formula, symmetry, system, method, remark, static dielectric constant κ, measured
Ba2 Ga1 Nb1 O6, No. 225, -, r2SCAN+D3(BJ)-ATM, -, 31.1, -
Be2Zn4Se2Te3S, Cm, -, PBEsol, doubtful, 10.0, -
CsMgZnBO3Br2, R3, -, r2SCAN, -, 4.5, -
O3 Pb1 Zr1, No. 11, -, r2SCAN, -, 34.7, O3 Pb1 Zr1 (Pbam): static permittivity 200
Cs3 In2 O6 Tl1, No. 12, -, r2SCAN, -, 14.4, -
Ge1 K2 O4 Zn1, No. 82, on the lattice of K2CdGeO4, r2SCAN, -, 14.3, -
KLiZrF6, P312, -, r2SCAN, -, 5.8, -
Nb1 O4 Y1, No. 141, -, PBEsol, -, 13.0, -
Al1 La1 Lu1 O6 Y1, No. 146, -, r2SCAN, -, 22.7, -
CaBeF4, I41/a, +1.8% shear strain between [110] and [001], r2SCAN, -, 7.0, -
Ba2AlTaO6, Fm-3m, at 2 GPa, r2SCAN, -, 22.7, -
Ba2 O6 Pb1 Pt2 Sr1, No. 8, -, PBEsol, doubtful, 27.1, -
La2Y2O4TeSe, Amm2, -, PBEsol, -, 26.6, -
RbCa2O6At, R-3, -, r2SCAN, -, 9.1, -
Cs2LaBiSe4, P2/m, -, PBEsol, -, 23.8, -
O4 Ta1 Y1, No. 141, -, PBEsol, -, 12.3, -